δ-Ni₂Si(100) slab in which one Ni atom 0.7 Å below the Ni-terminated surface is replaced by Zr, axes b < a < c; r2SCAN+rVV10 on rescaled rev-vdW-DF2 geometries (remark: the same calculation in rev-vdW-DF2 missed its lab check on pure metals; the clean slab may be magnetic); Zr_Ni defect formation energy (μ_Zr from solid Zr, μ_Ni from ferromagnetic bulk Ni): 0.31 eV
clean Cu₂O(111) slab, N atom (bonded to 2 C and Si) of intact adsorbed SiMe2(NMe2)2, coverage 0.81 per nm²; PBEsol ΔSCF on r2SCAN+rVV10 geometries (remark: its lab check passed, but had no case like this; another termination may be more stable; the surface is metastable, as it has a lower form); binding energy E_b of the nitrogen 1s level with respect to the vacuum level of the surface without adsorbates (calibrated to one measured line): 404.09 eV
anatase TiO₂ supercell of 16 formula units with 1 Dy and 1 Ta substituting for Ti, lowest arrangement found, stress-free, space group P1, the ideal anatase cell's axes a ≤ b, single domain at 0 K and fixed strain; r2SCAN+rVV10 with PBEsol's Born charges and ε∞ (remark: this method missed its lab check; seems to include a switch that may be irreversible; the cell is polar, so this may be a frozen ferroelectric's response); ε_r along b between E = −1 and +1 MV/cm: 79.6; induced polarisation along the b axis at 1 MV/cm, in the stiffer sense: 4.87 μC cm⁻²; energy stored per unit volume in a 1 MV/cm field along the stiffer of the ±b directions: 2.39 J/cm³; induced polarisation along the b axis at 1 MV/cm (softer polarity): 9.06 μC cm⁻²; stored energy density U under an electric field of 1 MV/cm in the more polarizable sense along b: 2.77 J/cm³
Si dangling bond with N_3 back-bonding and an added S, near the SiO₂-on-Si₃N₄ interface, 6.8 Å into the amorphous Si3N4 from interface 1; HSE06 (remark: one site in one model; one charge is only metastable; the glass itself may hold the carrier; a lower structure may be missing; the passivant also bonds to other atoms; its rebonding leaves an atom further out short of a bond; this method missed its lab check); (+2/+1) charge transition level above the a-Si₃N₄ VBM: -0.25 eV
monolayer α-In₂Se₃-type Al₂SeTe₂ whose planes run Se, Al, Te, Al, Te from the bottom, the polar form is the one with its fourfold metal below, uniform polarization reversal at fixed lattice, starting with the fourfold metal below and sixfold above, s is the path length over all atoms; r2SCAN+rVV10 (remark: not checked against measurements); electrostatic potential discontinuity Δφ(s = 2.9 Å), upper vacuum minus lower: 0.73 V; electrostatic potential discontinuity Δφ(s = 3.31 Å), upper vacuum minus lower: 1.13 V; electrostatic potential discontinuity Δφ(s = 3.61 Å), upper vacuum minus lower: 1.36 V; electrostatic potential discontinuity Δφ(s = 3.9 Å), upper vacuum minus lower: 1.53 V; electrostatic potential discontinuity Δφ(s = 4.24 Å), upper vacuum minus lower: 1.66 V; electrostatic potential discontinuity Δφ(s = 4.54 Å), upper vacuum minus lower: 1.73 V
the reaction SiH3Cl* → SiH3* + Cl* on Si-terminated TaSi2(10-12) precovered with 7.9 CH3 per nm², 1.53 nm² cell; harmonic transition-state theory on optB88-vdW//rev-vdW-DF2 (remark: the same calculation in rev-vdW-DF2 missed its lab check on clean surfaces' barriers; the surface itself rearranges; an adsorbed state may be short-lived; it may split as it lands; the layer has a lower arrangement that the search missed; the barrier may be far too high, as the path may not begin at the reactant's lowest pose; the saddle has no imaginary mode on a rigid slab; further bonds break past the saddle); log10 of the forward rate constant in s⁻¹ at 200 °C: 3.1; log10 of the forward rate constant in s⁻¹ at 300 °C: 4.7; log10 of the forward rate constant in s⁻¹ at 400 °C: 5.9
gallium zinc oxide (amorphous, 5 Ga per 1 Zn), Ga atom (bonded to 5 O; 3.93 Å from the defect) at an O vacancy (charge +2; the missing O was bonded to 3 Ga; nearest metals Ga at 1.8 Å, Ga at 1.9 Å, Ga at 2.6 Å, Ga at 3.2 Å and Ga at 3.3 Å); LAK on r2SCAN geometries (remark: such values missed their lab check; a learned potential made the glass; includes a lasting rearrangement of the glass); quadrupole interaction constant C_Q of the ⁷¹Ga nucleus: -17.7 MHz
platinum dialuminide (PtAl₂) (Fm-3m), free-standing wire, 1.15 nm across and running along [100],, 36 atoms per repeat, as Al24Pt12, 300 K, current along the wire; PBEsol + non-self-consistent spin-orbit coupling on rescaled r2SCAN geometries (remark: not checked against measurements; partly reconstructed from the ideal cut); G_ball: 5.58 G₀; ballistic electrical conductance divided by cross-section area: 0.415 ×10¹⁵ S/m²; ballistic conductance per unit area relative to bulk: 0.477; electrical conductivity normalized to the bulk value for the same constant relaxation time: 0.217
α-quartz silicon dioxide (P3₂21), Na in an interstitial position neighboring Ga incorporated on the Si sublattice (Naᵢ–Ga(Si)), charge +1, spin 1/2, about C1 symmetry, nucleus: Si with 4 O at 1.60 to 1.62 Å, 3.68 Å from the atom with the most spin; HSE06 (remark: HSE06, which gave the structure, may spread the hole too far; the isotropic part lacks core polarization); isotropic ²⁹Si hyperfine parameter A_iso: 3.47 MHz; anisotropic part b of the silicon-29 hyperfine interaction (where A∥ = a + 2b): -0.25 MHz
monoclinic HfO2 (P21/c), S on O's site next to Ta on Hf's site, charge -1, spin 1, on the O site with 3 Hf at a mean 2.08 Å, about C1 symmetry, nucleus: O with 3 Hf at 2.12 to 2.24 Å and 1 Ta at 2.16 Å, 2.16 Å from the atom with the most spin; HSE06; isotropic ¹⁷O HFCC: 0.08 MHz; ¹⁷O dipolar hyperfine coupling T (A∥ = a_iso + 2T): -2.66 MHz; ¹⁷O NQCC: -0.76 MHz; asymmetry parameter η: 0.55; spin density integrated over the atom's Voronoi cell: 0.080 electrons; integrated p spin density inside the atomic PAW sphere: 0.017 electrons
B4 zinc(II) oxide, Mn incorporated on the Zn sublattice (MnZn), charge 0, spin 5/2, about C3v symmetry, nucleus: O with 4 Zn at 1.97 to 1.99 Å, 3.21 Å from the atom with the most spin; r2SCAN on HSE06 geometries (remark: in a test radical the isotropic part was over 25% off the all-electron value); isotropic ¹⁷O HFCC: -0.76 MHz; ¹⁷O dipolar hyperfine coupling T (A∥ = a_iso + 2T): -0.40 MHz
β-gallia, Co incorporated on the Ga sublattice (CoGa), on the Ga site with 6 O neighbours at a mean 2.00 Å, net spin 1 μB at charge +1 and 0 μB at charge 0; HSE06 (remark: the spin is unsure; the host also self-traps holes; such energies were too low in their lab check); vertical emission energy for radiative hole capture at charge state 0: 0.27 eV; E_abs for hole photoemission to the valence band from q = +1 (vertical): 1.66 eV
aqueous cleavage of the Si-Si bond of SiH(OSiH3)(SiH3)-SiH3 (a cluster model of silicon's native oxide) by acid hydrolysis with H3O⁺, 3 further explicit waters, etchant at 1 mol/L, direct path with no adduct; r2SCAN-D4/SMD//B3LYP-D4 (remark: this method missed its lab check; the change with temperature is unreliable; probably too high, as the hydronium must stay beside the bond); log10 of the per-bond transition state theory rate in s⁻¹ at 80 °C in 1 M etchant: -12.0; log10 of the per-bond transition state theory rate in s⁻¹ at 160 °C in 1 M etchant: -9.3
gaseous WH5, name: tungsten pentahydride; binary-encounter-Bethe (BEB) theory on G0W0 levels//ωB97X-D3(BJ) (remark: not checked against measurements); peak electron-impact TICS: 8.45 Å²; electron ionization (EI) cross-section peak energy: 62 eV
RhCl₃ on C₂H₅-precovered Rh(111) (5.0 C₂H₅/nm²), 1.01 nm² cell; optB88-vdW//rev-vdW-DF2 (remark: the same calculation in rev-vdW-DF2 missed its lab check on clean surfaces; an adsorbed state may be short-lived; it may split as it lands); E_ad (negative = bound): -3.70 eV; adsorption energy penalty vs. the clean surface (positive = weaker binding): 1.19 eV
clean Ir(111) single-crystal surface, ordered monolayer of the thiol C11H24OS (R-SH → RS* + ½ H2, R = 11-hydroxyundecyl), 3.93 molecules per nm², 1 per cell; rev-vdW-DF2; n(gauche) for the tail bonds: 0 per cell; mean number of adsorbate–substrate bonds: 3 per molecule; average S–Ir bond length (molecule–surface): 2.56 Å
zinc-blende InP (F-43m), Nb on In's site, in its lowest form at each charge; r²SCAN; relaxation volume for q = +2, E_F at the VBM: 0.9 Å³; trace of the relaxation volume tensor for q = +2, E_F at the CBM: 28.3 Å³; ∂E^f/∂ε_biax, (001) plane, tensile ε > 0, q = +2, E_F = VBM: -4 meV/%; formation energy strain slope, uniaxial tension ∥ [110], q = +2, E_F − E_VBM = 0: -2 meV/%
monoclinic ZrO2 (P21/c), Al on Zr's site next to interstitial H, charge +1, spin 1/2, about C1 symmetry, nucleus: Zr with 7 O at 2.02 to 2.33 Å, 2.14 Å from the atom with the most spin; HSE06 (remark: a lower, rearranged state exists; the isotropic part is numerically unsure by about 3 MHz; the isotropic part lacks core polarization); ⁹¹Zr Fermi contact term A_iso: 13.1 MHz
a Si dangling bond (backed by two O and one Si) with added NH2 near the interface of SiO2 on Si0.75Ge0.25(110) strained to Si, 1.4 Å into the amorphous SiO2 from interface 1; HISS (remark: one site in one model; shallow levels aren't counted; a lower structure may be missing); stable charge state across the Si₀.₇₅Ge₀.₂₅ band gap: 0.00 e
amorphous ZrO2 on amorphous Al2O3, O atom (bonded to 2 Al at 1.80 to 2.07 Å and 1 Zr at 2.07 Å; 3.0 Å from the defect's centre; 0.9 Å into the amorphous Al2O3 from the interface) at interstitial H (charge -1; 3.1 Å into the amorphous Al2O3 from the interface) in a stack; HSE06 ΔSCF (remark: atoms' shifts narrowly missed their lab check; one small model of the interface; includes a wider rearrangement of the stack; includes this model's interface dipole); O 1s core-level shift with respect to the mean binding energy in the interior of a-ZrO₂ without the defect: 0.45 eV
β-Si₃N₄(0001) surface with 6.0 NH₂ groups and 6.0 NH groups per nm², etch step (*N)2(*NH)SiF + HF(g) + H2O(g) → (*N)2SiF2···*NH2 + H2O(g) (HF adding across the Si-N back bond (to *NH), with H2O as the proton's relay; biaxially strained by +4%), 1.62 nm² cell; r2SCAN+rVV10 (remark: the saddle covers only part of the step); ZPE correction to the activation energy from the adsorbed state: -0.08 eV
amorphous 10:1:1 indium-gallium-zinc oxide, In atom (neighbours O at 2.05, 2.07, 2.08 and 2.13 Å; nearest metal In at 3.19 Å; 2.28 Å from the defect) at an O vacancy (charge +2; the missing O was bonded to 4 In; nearest metals In at 2.3 Å, In at 2.5 Å, In at 2.5 Å, In at 3.1 Å and In at 3.6 Å); HSE06 on r2SCAN geometries (remark: such values missed their lab check, which had only other elements; a learned potential made the glass; the sign means little, as η is near 1); QCC C_Q for In-115: 316 MHz; electric field gradient asymmetry parameter: 0.99
alpha-Al2O3 (R-3c), Au on Al's site, net spin 1 μB at charge +1 and 2 μB at charge 0; DD-r2SCAN (remark: such values missed their lab check); vertical PL energy, conduction band electron captured by the defect at q = +1: 5.33 eV; vertical excitation energy from the defect level to the CBM, initial charge state 0: 8.36 eV; vertical emission energy for radiative hole capture at charge state 0: 1.79 eV; E_abs for hole photoemission to the valence band from q = +1 (vertical): 4.82 eV
near-interfacial V_O defect with one S atom added, a-SiO₂ on a-InGaZnO₄, 5.6 Å into the amorphous SiO2 from interface 1; HISS (remark: one site in one model; the same calculation in HSE06 missed its lab check); (+1/0) charge transition level above the a-InGaZnO₄ VBM: 3.19 eV
cleavage of CCHCHCHC* into CHCHCHC* and C* on Al/Cu-terminated θ-CuAl₂(101); rev-vdW-DF2 (remark: this method missed its lab check; the surface itself rearranges); E_TS − E_IS, with the adsorbed reactant as initial state: 1.24 eV
reaction Ru(C6H6)(chd)* → Ru(cyclo[CH2CHCHCHCHCH])(C6H6)* + H* on Al-terminated RuAl(100) precovered with 6.2 CH3 per nm², 1.61 nm² cell, chd: 1,3-cyclohexadiene; RPBE//rev-vdW-DF2 (remark: any barrier to entering the layer is left out); energy of the activated complex relative to the reactant in the gas phase: 1.55 eV
uncovered (110) face of tungsten, C atom (bonded to H and 2 C, and to W of the surface) of intact adsorbed ZrCp(NMe2)3, coverage 0.88 per nm²; PBEsol ΔSCF on r2SCAN+rVV10 geometries (remark: not checked against measurements; partly dissociated, with a bond stretched by over 18%); core-level C 1s binding-energy shift (relative to C bonded to H, 2 C and Zr in gaseous ZrCp(NMe2)3, after adding the adsorbate-free surface's work function): -0.95 eV
N₂H₄ adsorbed on the Mo(321) surface at an ethylbenzene precoverage of 1.2 nm⁻², 1.67 nm² cell, PhEt: ethylbenzene; rev-vdW-DF2 (remark: this method missed its lab check on clean surfaces); E_ad (negative = bound): -1.71 eV
clean GaAs(110) slab, surface Ga atom (bonded to 3 As, and to As of the adsorbate; 0.5 Å below the adsorbate-free surface's top heavy atom) beside intact adsorbed AsH3, coverage 0.74 per nm²; r2SCAN on r2SCAN+rVV10 geometries; ground-state QTAIM charge of Ga: 0.68 e; Bader atomic charge q(Ga) in the core-hole final state, hole charge counted: 0.60 e
gallium zinc oxide (amorphous, 1 Ga per 5 Zn), Zn atom (bonded to 4 O; 3.39 Å from the defect) at an O vacancy (charge +2; the missing O was bonded to 2 Ga and 1 Zn; nearest metals Ga at 2.1 Å, Zn at 2.6 Å, Zn at 3.0 Å, Ga at 3.3 Å and Zn at 3.4 Å); HSE06 on r2SCAN geometries (remark: such values missed their lab check; a learned potential made the glass; the sign means little, as η is near 1); electric quadrupole interaction constant C_Q(⁶⁷Zn): -18.0 MHz
cubic yttrium(III) oxide (Ia-3), N incorporated on the O sublattice neighboring F incorporated on the O sublattice (NO–FO), charge +1, spin 1/2, about C1 symmetry, nucleus: O with 4 Y at 2.26 to 2.30 Å, 2.95 Å from the atom with the most spin; HSE06; integrated p spin density inside the atomic PAW sphere: 0.017 electrons
cyclo[CH(CH₂CH₃)CH₂CH₂CH₂CH₂]* + * → cyclo[C(CH₂CH₃)CH₂CH₂CH₂CH₂]* + H* on CoSi₂(110) (Co/Si-terminated); RPBE//rev-vdW-DF2 (remark: the reactant is unbound in this method, so this means little); E_TS − E_IS, with the adsorbed reactant as initial state: 1.43 eV